First-principles data

CsMnUS3 (Cmcm) by HSE06 => computed spin-resolved band gap (one channel) 3.50 eV